{"formula": "CaYIr2", "sg": "P4/mmm", "xc": "PET-OMat-S (machine-learned potential)", "Hill-averaged shear modulus G_H [GPa]": 38.88, "modulus of elasticity (Hill average) [GPa]": 102.8, "single-crystal elastic constant C11 [GPa]": 132.0, "single-crystal elastic constant C12 [GPa]": 87.17, "single-crystal elastic constant C13 [GPa]": 73.46, "single-crystal elastic constant C33 [GPa]": 134.8}
{"formula": "Mg2NbIn", "sg": "P4/mmm", "xc": "PET-OMat-S (machine-learned potential)", "Hill-averaged shear modulus G_H [GPa]": 58.43, "modulus of elasticity (Hill average) [GPa]": 140.0, "single-crystal elastic constant C11 [GPa]": 138.5, "single-crystal elastic constant C12 [GPa]": 60.76, "single-crystal elastic constant C13 [GPa]": 45.49, "single-crystal elastic constant C33 [GPa]": 120.0}
{"formula": "B5N3PAs", "sg": "Imm2", "xc": "PBEsol", "Hill-averaged shear modulus G_H [GPa]": 214.4, "modulus of elasticity (Hill average) [GPa]": 500.0, "Poisson's ratio ν_H in the Hill approximation": 0.166, "calculated Vickers hardness (empirical relation) [GPa]": 32.37, "polycrystalline P-wave velocity [km s⁻¹]": 11.49}
{"formula": "W2RuPt", "sg": "P4/mmm", "xc": "PET-OMAD-S (machine-learned potential)", "Hill-averaged shear modulus G_H [GPa]": 162.4, "modulus of elasticity (Hill average) [GPa]": 413.7, "single-crystal elastic constant C11 [GPa]": 437.5, "single-crystal elastic constant C12 [GPa]": 268.8, "single-crystal elastic constant C13 [GPa]": 205.6, "single-crystal elastic constant C33 [GPa]": 512.2}
{"formula": "Cu2ZnGeSe3Te", "sg": "Cm", "xc": "PET-OMat-S (machine-learned potential)", "Hill-averaged shear modulus G_H [GPa]": 24.99, "modulus of elasticity (Hill average) [GPa]": 65.29, "Poisson's ratio ν_H in the Hill approximation": 0.306, "polycrystalline P-wave velocity [km s⁻¹]": 4.040, "isotropic aggregate V_S [km s⁻¹]": 2.135, "Debye temperature from elastic constants [K]": 246.9}
{"formula": "PbGe5", "sg": "P3m1", "xc": "PET-OMat-S (machine-learned potential)", "Hill-averaged shear modulus G_H [GPa]": 27.32, "modulus of elasticity (Hill average) [GPa]": 68.58, "single-crystal elastic constant C11 [GPa]": 83.75, "single-crystal elastic constant C12 [GPa]": 27.58, "single-crystal elastic constant C13 [GPa]": 25.27, "single-crystal elastic constant C33 [GPa]": 96.51}
{"formula": "B6Sb5P", "sg": "P31m", "xc": "PET-OMat-S+D3(BJ) (machine-learned potential)", "Hill-averaged shear modulus G_H [GPa]": 91.56, "modulus of elasticity (Hill average) [GPa]": 215.9, "highest Γ-point phonon frequency of the simulation cell [1/cm]": 708.4, "alloy formation enthalpy from the P63mc parent compounds BP and BSb [meV/atom]": 30.10, "Poisson's ratio ν_H in the Hill approximation": 0.179, "calculated Vickers hardness (empirical relation) [GPa]": 13.82}
{"formula": "Pt8Ni2ZnHg", "sg": "I4/mmm", "xc": "SevenNet-0 (machine-learned potential)", "Hill-averaged shear modulus G_H [GPa]": 34.30, "modulus of elasticity (Hill average) [GPa]": 96.33, "highest Γ-point phonon frequency of the simulation cell [1/cm]": 206.8, "alloy formation enthalpy from the P4/mmm parent compounds Pt4NiZn and Pt4NiHg [meV/atom]": 14.10, "Poisson's ratio ν_H in the Hill approximation": 0.404, "polycrystalline P-wave velocity [km s⁻¹]": 3.490}
{"formula": "CaTlInBr4", "sg": "Cm", "xc": "SevenNet-l3i5 (machine-learned potential)", "Hill-averaged shear modulus G_H [GPa]": 4.49, "modulus of elasticity (Hill average) [GPa]": 11.45, "highest Γ-point phonon frequency of the simulation cell [1/cm]": 180.2, "alloy formation enthalpy from the C2/m parent compounds CaTl2Br4 and CaIn2Br4 [meV/atom]": 2.726, "Poisson's ratio ν_H in the Hill approximation": 0.276, "polycrystalline P-wave velocity [km s⁻¹]": 1.827}
{"formula": "Sr2YScPt4Zn2", "sg": "C222", "xc": "PET-MAD-S 1.6 (machine-learned potential)", "Hill-averaged shear modulus G_H [GPa]": 27.32, "modulus of elasticity (Hill average) [GPa]": 73.43, "highest Γ-point phonon frequency of the simulation cell [1/cm]": 233.8, "alloy formation enthalpy from the I-4m2 parent compounds SrScPt2Zn and SrYPt2Zn [meV/atom]": 3.353, "Poisson's ratio ν_H in the Hill approximation": 0.344, "polycrystalline P-wave velocity [km s⁻¹]": 3.532}
{"formula": "Ti2NiB2", "sg": "P4/mbm", "xc": "SevenNet-0 (machine-learned potential)", "Hill-averaged shear modulus G_H [GPa]": 93.73, "modulus of elasticity (Hill average) [GPa]": 248.0, "single-crystal elastic constant C11 [GPa]": 308.0, "single-crystal elastic constant C12 [GPa]": 209.9, "single-crystal elastic constant C13 [GPa]": 193.8, "single-crystal elastic constant C33 [GPa]": 292.2}
{"formula": "NaBaHgSb", "sg": "F-43m", "xc": "PET-OMAD-S (machine-learned potential)", "Hill-averaged shear modulus G_H [GPa]": 11.49, "modulus of elasticity (Hill average) [GPa]": 30.31, "single-crystal elastic constant C11 [GPa]": 48.69, "single-crystal elastic constant C12 [GPa]": 17.54, "single-crystal elastic constant C44 [GPa]": 9.36, "Poisson's ratio ν_H in the Hill approximation": 0.319}